Calculated properties

compound; space group; case; theory; result
LiNb0.75Ta0.25O3; R3c; random alloy; hybrid DFT (HSE06); "energy gap to the conduction band edge at the Γ point 5.10 eV; band gap from the valence band maximum to the conduction band edge near k = (0, 0.12, 0.01) 5.14 eV; band gap from the valence band maximum to the conduction band edge near k = (0.26, 0.27, 0.64) 5.14 eV; gap from the valence-band maximum to the conduction-band edge at zone-boundary k = (0, 0.5, 1) 5.18 eV; band gap from the valence band maximum to the conduction band edge near k = (0.23, 0.13, 0.13) 5.23 eV"
IrSbS1−xTex (x = 0.75); P213; random-alloy phase; hybrid DFT (HSE06); "band gap from the valence band maximum to the conduction band edge near k = (0.2, 0.2, 0) 1.60 eV; band gap from the valence band maximum to the conduction band edge near k = (0.2, 0, 0) 1.61 eV; band gap from the valence band maximum to the conduction band edge near k = (0.48, 0.48, 0.48) 1.73 eV"
Hf(S1−xOx)2 (x = 0.128); P-3m1; random-alloy phase; hybrid DFT (HSE06); "M-point conduction band edge relative to the VBM 2.28 eV; band gap from the valence band maximum to the conduction band edge near k = (0, 0.29, 0.26) 2.59 eV"
AlxB1−xAs (x = 0.923); F-43m; random-alloy phase; hybrid DFT (HSE06); band gap from the valence band maximum to the conduction band edge near k = (0.78, 0, 0) 2.25 eV